LiAcVN3 (Cmcm) by r²SCAN → effective mass of electrons along the crystallographic c axis 0.33 m_e, electron mass parallel to the a-axis 0.42 m_e, me*[010] 2.6 m_e
KNbCl6 (C2/c) by r2SCAN+rVV10 → me*[010] 2.9 m_e, electron mass 2° off the c-axis 3.0 m_e, conduction-band effective mass 2° off the bc-plane normal 4.0 m_e
Tl2ReCl4F2 (C2/m) by r2SCAN+rVV10 → electron effective mass at 4° from the a axis 4.2 m_e, me*[010] 4.7 m_e, conduction-band effective mass at 4° from the normal to the (001) plane 17 m_e
Tm2Ge2O7 (P41212) by r²SCAN → conduction-band effective mass parallel to the ab plane 0.48 m_e, effective mass of electrons along the crystallographic c axis 0.38 m_e
Ba3Se4I2 (C2/c) by r2SCAN+rVV10 → effective electron mass at 23° to the [101] direction 0.45 m_e, me*[010] 1.1 m_e, effective electron mass at 10° to the [10−1] direction 36 m_e
NaLi3NiTeO6 (C2) by r2SCAN+U → conduction-band effective mass along the [101] axis 0.52 m_e, me*[010] 0.60 m_e, conduction-band effective mass along the [10−1] axis 0.68 m_e
Li3CuNi2O6 (C2/m) by r2SCAN+U → me*[010] 1.8 m_e, electron mass 5° off the c-axis 2.1 m_e, conduction-band effective mass 5° off the bc-plane normal 11 m_e
tricalcium tungstate (P2_1/c) by r²SCAN → me*[010] 1.1 m_e, electron effective mass at 6° from the a axis 1.3 m_e, conduction-band effective mass at 6° from the normal to the (001) plane 2.0 m_e
Pu2I2Cl3 (C2/m) by r2SCAN+rVV10 → me*[010] 16 m_e, conduction-band effective mass at 2° from the normal to the (001) plane 17 m_e, electron effective mass at 2° from the a axis 47 m_e
LiSrLuS3 (C2/m) by r²SCAN → me*[010] 0.28 m_e, effective mass of electrons along the crystallographic c axis 0.39 m_e, electron effective mass m* parallel to the reciprocal axis a* 0.91 m_e
MoSeCl3 (C2/c) by r2SCAN+U+rVV10 → me*[010] 29 m_e
KPuBr5 (C2/c) by r2SCAN+rVV10 → effective electron mass at 4° to the [101] direction 7.4 m_e, me*[010] 22 m_e
Na3RuO4 (C2/m) by r²SCAN → me*[010] 15 m_e, electron mass parallel to the a-axis 17 m_e
Pb2CuO2Cl2 (I4/mmm) by r2SCAN+rVV10 → conduction-band effective mass parallel to the ab plane 0.89 m_e
Li2CaP2O7 (R32) by r²SCAN → conduction-band effective mass parallel to the ab plane 0.62 m_e, effective mass of electrons along the crystallographic c axis 0.63 m_e
CeEu2TaO6 (P2_1/c) by r2SCAN+U → me*[010] 0.90 m_e, effective electron mass at 12° to the [10−1] direction 1.5 m_e, effective electron mass at 23° to the [101] direction 1.8 m_e
CdPH (Ama2) by r²SCAN → electron mass parallel to the a-axis 0.18 m_e, me*[010] 0.21 m_e, effective mass of electrons along the crystallographic c axis 0.21 m_e
Cs2Pd3S4 (P63/mmc) by r2SCAN+rVV10 → conduction-band effective mass parallel to the ab plane 1.0 m_e, effective mass of electrons along the crystallographic c axis 1.6 m_e
Tl3HgZn2F9 (P-3m1) by r²SCAN → conduction-band effective mass parallel to the ab plane 2.5 m_e, effective mass of electrons along the crystallographic c axis 2.2 m_e
K3P11 (Pbcn) by r2SCAN+rVV10 → electron mass parallel to the a-axis 1.1 m_e, me*[010] 1.3 m_e, effective mass of electrons along the crystallographic c axis 1.5 m_e
KHIBr (Pm) by r2SCAN+rVV10 → conduction-band effective mass along the [101] axis 0.25 m_e, me*[010] 0.52 m_e, effective electron mass at 21° to the [10−1] direction 0.62 m_e
C6H16Cl2N4O10 (P2_1/c) by r2SCAN+rVV10 → conduction-band effective mass 17° off the bc-plane normal 3.3 m_e, me*[010] 3.7 m_e, electron mass 17° off the c-axis 34 m_e
RbNaSe (P4/nmm) by r2SCAN+rVV10 → conduction-band effective mass parallel to the ab plane 0.27 m_e, effective mass of electrons along the crystallographic c axis 0.26 m_e
C19H15OP (P-1) by r2SCAN+rVV10 → effective mass of electrons at an angle of 11° to the crystallographic b axis 4.8 m_e, electron effective mass at 11° from the a axis 14 m_e
Cs2MgNiCl6 (P-3m1) by r2SCAN+U+rVV10 → conduction-band effective mass parallel to the ab plane 11 m_e
Ba4Mg(CN2)4F2 (P2_1/c) by r²SCAN → conduction-band effective mass at 12° from the normal to the (001) plane 1.3 m_e, me*[010] 1.9 m_e, electron effective mass at 12° from the a axis 4.2 m_e
Ba2LaMoO6 (C2/m) by r2SCAN+U → conduction-band effective mass 2° off the bc-plane normal 0.76 m_e, electron mass 2° off the c-axis 1.5 m_e, me*[010] 1.5 m_e
Au2SnF8 (P-1) by r2SCAN+rVV10 → conduction-band effective mass 42° off the ac-plane normal 1.9 m_e, electron effective mass at 29° from the a axis 9.5 m_e, effective mass of electrons at an angle of 34° to the crystallographic b axis 47 m_e
TlPt(SO4)2 (C2/m) by r²SCAN → me*[010] 3.9 m_e, conduction-band effective mass 5° off the bc-plane normal 5.5 m_e, electron mass 5° off the c-axis 18 m_e
Ba4GeSiS8 (Pmc2_1) by r2SCAN+rVV10 → electron mass parallel to the a-axis 0.36 m_e, me*[010] 1.2 m_e, effective mass of electrons along the crystallographic c axis 4.7 m_e
Sr2ErPaBi4 (P2/m) by r2SCAN+rVV10 → me*[010] 2.0 m_e, effective electron mass at 4° to the [101] direction 2.5 m_e, effective electron mass at 6° to the [10−1] direction 13 m_e
RbNaTe5 (Cm) by r2SCAN+rVV10 → effective electron mass at 28° to the [101] direction 0.058 m_e, me*[010] 1.8 m_e, effective electron mass at 11° to the [10−1] direction 2.6 m_e